First-principles data

| formula | functional | remark | log₁₀ of the rate coefficient in cm³ molecule⁻¹ s⁻¹ at 100 °C in the high-pressure limit | log₁₀ of the rate coefficient in cm³ molecule⁻¹ s⁻¹ at 200 °C in the high-pressure limit | log₁₀ of the rate coefficient in cm³ molecule⁻¹ s⁻¹ at 300 °C in the high-pressure limit | log₁₀ of the rate coefficient in cm³ molecule⁻¹ s⁻¹ at 400 °C in the high-pressure limit |
|---|---|---|---|---|---|---|
| gas-phase abstraction ScCp2Cl + H → ScCp2 + HCl | transition-state theory with Eckart tunneling on PBE0-D3(BJ)//ωB97X-D3(BJ) | not checked against measurements | -15.2 | -14.0 | -13.3 | -12.9 |
| metathesis reaction Mo(CH$_{2}$CHCH$_{2}$)$_{4}$ + Si$_{2}$H$_{6}$ → MoH(CH$_{2}$CHCH$_{2}$)$_{3}$ + CH$_{2}$CHCH$_{2}$SiH$_{2}$SiH$_{3}$ in the gas phase | transition-state theory with Eckart tunneling on ωB97M-V//ωB97X-D3(BJ) | not checked against measurements; part of the path wasn't followed, so the barrier may be higher | -32.1 | -28.3 | -25.8 | -24.1 |
| oxidative addition PtCl2(CO)2(g) + HBr(g) → PtHBrCl2(CO)2(g) | transition-state theory with Eckart tunneling on CCSD(T)//ωB97X-D3(BJ) | the same calculation in ωB97M-V missed its lab check on rates; may be far slower at low pressure; its basis overbinds saddles with such heavy atoms, so the barrier is probably too low | -36.3 | -31.5 | -28.3 | -26.0 |
| gas-phase abstraction from Ta(CH$_{3}$O)$_{5}$ by atomic oxygen to form Ta(CH$_{3}$O)$_{4}$(HCHO) and OH | transition-state theory with Eckart tunneling on ωB97M-V//ωB97X-D3(BJ) | not checked against measurements; overstated, as the saddle lies below the reactants | -9.3 | -9.5 | -9.9 | -10.2 |
| metathesis reaction WOF$_{4}$ + GeH$_{4}$ → WH(O)F$_{3}$ + GeH$_{3}$F in the gas phase | transition-state theory with Eckart tunneling on ωB97M-V//ωB97X-D3(BJ) | not checked against measurements | -28.2 | -25.0 | -22.9 | -21.4 |
| the gas-phase silylation Mo(N(CH3)2)4 + SiH2Cl2 → Mo(N(CH3)2)3(SiHCl2) + HN(CH3)2 | transition-state theory with Eckart tunneling on r2SCAN-D4//ωB97X-D3(BJ) | not checked against measurements; part of the path wasn't followed, so the barrier may be higher | -29.0 | -26.0 | -24.1 | -22.7 |
| gas-phase ligand exchange PtH(MeCp)(CH3)2 + BH3 → PtH2(MeCp)(CH3) + BH2CH3 | transition-state theory with Eckart tunneling on PBE0-D3(BJ)//ωB97X-D3(BJ) | not checked against measurements; a lower saddle may exist | -21.6 | -19.9 | -18.8 | -17.9 |
| exchange reaction CrO$_{2}$Cl$_{2}$(g) + SiH$_{3}$N(CH$_{3}$)$_{2}$(g) → CrO$_{2}$(N(CH$_{3}$)$_{2}$)Cl(g) + SiH$_{3}$Cl(g) | transition-state theory with Eckart tunneling on ωB97M-V//ωB97X-D3(BJ) | not checked against measurements | -20.7 | -19.7 | -19.1 | -18.6 |
| Ga(C$_{2}$H$_{5}$)(NH$_{2}$)$_{2}$ + NH$_{3}$ → Ga(NH$_{2}$)$_{3}$ + C$_{2}$H$_{6}$ (gas-phase protonolysis) | transition-state theory with Eckart tunneling on PW6B95-D3(BJ)//ωB97X-D3(BJ) | the same calculation in ωB97M-V missed its lab check on rates | -28.6 | -25.6 | -23.6 | -22.1 |
| Sc(N(CH$_{3}$)$_{2}$)3(g) + NH$_{2}$(g) → Sc(CH$_{3}$NCH$_{2}$)(N(CH$_{3}$)$_{2}$)2(g) + NH$_{3}$(g) | transition-state theory with Eckart tunneling on PBE0-D3(BJ)//ωB97X-D3(BJ) | not checked against measurements; in ωB97M-V at 300 °C it's limited by collisions, so only an upper bound; overstated, as the saddle lies below the reactants | -9.2 | -9.2 | -9.1 | -9.1 |
| ReCl$_{5}$ + CH$_{3}$OH → Re(CH$_{3}$O)Cl$_{4}$ + HCl (gas-phase protonolysis) | transition-state theory with Eckart tunneling on CCSD(T)//ωB97X-D3(BJ) | the same calculation in ωB97M-V missed its lab check on rates; strong spin-orbit coupling is left out; its basis overbinds saddles with such heavy atoms, so the barrier is probably too low | -14.1 | -14.1 | -14.0 | -13.9 |
| gas-phase protolysis Ir(CH2CHCHCH2)Cp + CH3OH → Ir(CH2CHCHCH2)(CH3O) + CpH | transition-state theory with Eckart tunneling on PW6B95-D3(BJ)//ωB97X-D3(BJ) | the same calculation in ωB97M-V missed its lab check on rates | -35.5 | -31.0 | -28.0 | -25.9 |